- a Ge dangling bond (backed by two Si and one Ge) near the interface of SiO2 on relaxed Si0.75Ge0.25(001), 1.4 Å into the Si0.75Ge0.25 from interface 1, total charge 0, reaction: Ge• + H2 → Ge-H + H: RPBE (remark: one path at one site in one model; the released atom ends up bonded, not free; the same calculation in HSE06 missed its lab check) TS energy referenced to the separated reactants, neutral dangling bond and gas-phase H2 2.03 eV, energy change from the isolated neutral dangling bond and gaseous H2 to the final state 1.08 eV, reaction energy at infinite separation of reactants and products 1.81 eV
- a Ge dangling bond (backed by two Si and one Ge) near the interface of SiO2 on relaxed Si0.5Ge0.5(001), 0.5 Å into the Si0.5Ge0.5 from interface 2, total charge 0, reaction: Ge• + H2 → Ge-H + H: HISS (remark: one path at one site in one model; the released atom ends up bonded, not free; the same calculation in HSE06 missed its lab check) TS energy referenced to the separated reactants, neutral dangling bond and gas-phase H2 1.18 eV, energy change from the isolated neutral dangling bond and gaseous H2 to the final state -0.07 eV, reaction energy at infinite separation of reactants and products 1.16 eV